Computed values

[DLPNO-CCSD(T)/CBS//B3LYP-D4 plus ωB97M-V/SMD solvation] HCl attack on Si(OH)3-OH in water with cleavage of the Si-O bond, with 3 extra water molecules treated explicitly, 1 mol L⁻¹ preassembled etchant, via an associative pathway (remark: this method missed its lab check): largest free energy barrier at 25 °C measured from the reactants or any preceding minimum = 70.4 kJ mol⁻¹, log10 k (Eyring, per bond, k in s⁻¹, 25 °C, 1 M preassociated etchant) = 0.5
[transition-state theory on r2SCAN+rVV10] bare Ru(0001), reaction Ru(EtCp)2 → C14H17Ru* + H* (by C-H scission; Ru(EtCp)2 = bis(ethylcyclopentadienyl)ruthenium) at a full inhibitor layer of 1,2-ethanedithiol (bound by ethanedithiol → C2H5S2* + ½ H2; 3.2 per nm²), 1.57 nm² cell, gas at 10 Pa (remark: not checked against measurements; assumes that the H is carried off; other bonds change too; the inhibitors move aside, over an unknown barrier; with estimated vibrations): log10 of net reaction events per site per second at 150 °C, disregarding competing reactions = -3.8, log10 of net reaction events per site per second at 250 °C, disregarding competing reactions = -3.4, log10 of net reaction events per site per second at 350 °C, disregarding competing reactions = -3.0